First-principles data

α-quartz SiO2(0001) with 9.7 F per nm², after replacing 1.4 O per nm² by 2 F each, reaction O(surface) + F2(g) → 2 F(surface) + 1/2 O2(g), 1.44 nm² cell / RPBE//r2SCAN+rVV10 (remark: not checked against measurements) / avg. reaction energy, zero to current coverage: -3.66 eV
monoclinic HfO₂, nearest-neighbor Ti_Hf–Nᵢ pair, net spin moment: 0 μB for charge +3, 1 μB for charge +2, metastable defect configuration for charge +3 / DD-r2SCAN + one-dimensional multiphonon theory with HSE06 coupling (remark: the host also self-traps holes; the repulsion is overstated; such values missed their lab check badly, and real capture can be far faster) / direct multiphonon-emission cross section for valence-band hole capture at room temperature, q = +2: 7.3e-21 cm²
rhombohedral Bi2Se3 [R-3m], interstitial Pt / r2SCAN+rVV10 (remark: this charge state isn't settled) / shortest Pt–Se separation, defect charge +2: 2.55 angstrom
sinoite (N₂OSi₂), nearest-neighbor B_Si–N_O pair, charge -1, spin 1/2, about C1 symmetry, nucleus: Si with 1 O at 1.63 Å and 3 N at 1.70 to 1.75 Å, 3.93 Å from the atom with the most spin / PBEsol on HSE06 geometries / integrated spin magnetization in the atom's Voronoi volume: 0.006 electrons
HfO₂(1̄11) (monoclinic, fluorinated surface, 18.3 F/nm²), reaction Hf* + 4 F* + 2 Hhfac(g) → Hf vacancy + HfF2(hfac)2(g) + 2 HF(g) at a top Hf atom (originally bonded to 6 F; already out on the surface, 6.3 Å from its lattice site), rebuilt surface geometry, in-plane cell area 1.31 nm² / r2SCAN+rVV10 (remark: this method missed its lab check on which materials etch; the surface has many rebuilt forms, and lower ones may exist; the surface is metastable, as it has a lower form) / overall reaction energy, normalized per atom removed: 2.07 eV
Si(100)-(2×1), with one F on each dimer atom, etch step (*Si)2(*SiF)SiF → the surface without it + SiF2(g) (SiF2 leaving, with its neighbour's F; doped with P; P in place of a subsurface Si, two bonds from the site), 1.18 nm² cell / transition-state theory on HSE06-D3(BJ)//r2SCAN+rVV10 (remark: r2SCAN+rVV10 missed its lab check on barriers; a state is metallic, and so sensitive to the k-mesh; for the first to leave a perfect terrace; for very heavy doping, and the dopant's effect is uncertain by about 0.1 eV; its electronic state is in doubt; the products lie above the transition state; the saddle may be that of another motion) / common logarithm of the barrier-crossing rate coefficient in s⁻¹ at 25 °C: -51.7 / common logarithm of the barrier-crossing rate coefficient in s⁻¹ at 250 °C: -22.6 / common logarithm of the barrier-crossing rate coefficient in s⁻¹ at 600 °C: -7.1
a-Y₂Si₂O₇, reaction Si-O + NH3 → Si-NH2 + H-O of one molecule with one Si-O bond, averaged over 3 representative bonds / rev-vdW-DF2 on r2SCAN+rVV10 geometries (remark: barely checked against measurements; a learned potential made the glass; probably about 0.2 eV too low, to judge by coupled cluster on molecules; the search is unsure in glasses with a metal; at some sites a higher saddle may lie on the way; at some sites it includes a lasting rearrangement of the glass; at some sites the H passes by way of another atom) / saddle-point energy (isolated molecule + pristine glass taken as zero): 2.46 eV
clean niobium (110) surface, ordered monolayer of the carboxylic acid C11H5F17O2 (R-COOH → RCOO* + ½ H2, R = 1H,1H,2H,2H-perfluorodecyl), surface density 3.26 molecules per nm², 1 in each cell / optB88-vdW on rev-vdW-DF2 geometries (remark: not checked against measurements; noisy by about 0.05 eV) / work function Φ of the uncoated substrate: 4.70 eV
amorphous In-Zn-O with In:Zn = 2:1, In atom (neighbours O at 2.05, 2.08 and 2.13 Å; nearest metal Zn at 3.13 Å; 3.08 Å from the defect) with the most spin in its sphere at an O vacancy holding one H (charge 0; as H on metal; the missing O was bonded to 2 In and 2 Zn; nearest metals Zn at 1.8 Å, Zn at 2.1 Å, In at 2.5 Å, In at 2.8 Å and In at 3.1 Å) / LAK on r2SCAN geometries (remark: a learned potential made the glass; it may ionize in a larger cell; this form is never the stable one in HSE06) / s-channel spin population in the atom's projector augmented-wave sphere: 0.135 electrons / α minus β p-electron population in the atom's PAW sphere: 0.080 electrons / d contribution to the atomic spin moment inside the PAW sphere: 0.003 electrons
V_Ga near the interface of SiO₂ on the polar faces of Al₀.₂₅Ga₀.₇₅N, 3.9 Å into the Al0.25Ga0.75N from interface 2, the N face, (000-1), of Al0.25Ga0.75N against SiO2, at a site bonded to 4 N, Fermi level at the VBM of Al0.25Ga0.75N, against α-Ga / HISS (remark: one site in one model; the defect moves or rebonds away from this site; a hybrid's energy for a metal is a doubtful reference; not checked against measurements) / defect formation energy E_f for q = +2: 4.69 eV
amorphous In-Ga-O with In:Ga = 3:1, In atom (bonded to 6 O at 2.05 to 2.49 Å), melt-quench model no. 7, without defects / r2SCAN (remark: such values missed their lab check, which had only other elements; a learned potential made the glass) / ¹¹⁵In NQCC (C_Q): -206 MHz / ηQ: 0.88
TiO₂ in the rutile structure with La on 1 of the Ti sites and Li on 1 of the interstitial sites in 16 formula units, lowest-energy configuration found, zero stress, space group P1 / r2SCAN+rVV10 (remark: not checked against measurements; the rutile cell is partly reconstructed; the rutile cell can't hold a distortion that may lower it) / effective coordination number (ECN) of lanthanum: 6.1 / maximum displacement d_max of La from its ideal site: 0.43 angstrom / maximum displacement d_max of O from its ideal site: 0.55 angstrom / mean Li–X distance (X = bonded atom): 1.928 angstrom / shortest bond distance involving lithium: 1.847 angstrom / effective coordination number (ECN) of lithium: 4.9
a-In–Ga–Zn–O with cation ratio In:Ga:Zn = 5:1:6, O atom (bonded to 2 In and 1 Zn; to 2 In and 2 Zn without the defect; 3.97 Å from the defect) at interstitial H (charge -1; as a hydroxyl; nearest metals Zn at 2.3 Å, In at 2.5 Å, Ga at 2.8 Å, In at 3.0 Å and Zn at 3.2 Å) / r2SCAN (remark: such values missed their lab check; a learned potential made the glass; it may ionize in a larger cell; metals trap two of the electrons, and in HSE06 such forms are almost never as stable as charge +1; includes a lasting rearrangement of the glass) / oxygen-17 quadrupolar coupling C_Q: 4.15 MHz / ηQ: 0.51
MoN [Pnma], B migration by the interstitial mechanism, at rest B takes a site of N and pushes that atom out, in the fastest direction, along [001] / r2SCAN + harmonic transition-state theory (remark: not checked against measurements; most of the impurity would be trapped at vacancies, so a measured diffusivity would be lower) / log10 of the diffusion coefficient in m²/s at 100 °C: -22.4 / log10 of the diffusion coefficient in m²/s at 400 °C: -15.2 / log10 of the diffusion coefficient in m²/s at 800 °C: -11.9 / effective activation energy of diffusivity, −kB d(ln D)/d(1/T), at 400 °C: 1.19 eV / log₁₀[D₀/(m² s⁻¹)] at 400 °C: -6.2
beta-N₄Si₃, nearest-neighbor C_N–Hᵢ pair, N site in a shell of 3 Si, mean radius 1.73 Å, charge states +2 and +1 with net moments of 0 μB and 1 μB respectively, the +1 state being metastable / HSE06 (remark: a lower electronic state was found; one charge is never the lowest (negative U); the pair isn't bound at some charges; such energies were too low in their lab check) / vertical emission energy for radiative electron capture at charge state +2: 2.02 eV / vertical photoionisation energy for hole release from charge state +2: 3.75 eV
zinc-blende AsGa, nearest-neighbor Be_Ga–Te_As pair, charge 0, atom: Ga with 3 As at 2.43 Å and 1 Te at 2.67 Å, 2.7 Å from the defect / HSE06 ΔSCF on r2SCAN geometries (remark: such values missed their lab check, which had only other elements; one k-point can split like atoms by about 0.3 eV) / change in gallium 2p binding energy from its perfect-crystal value: 0.23 eV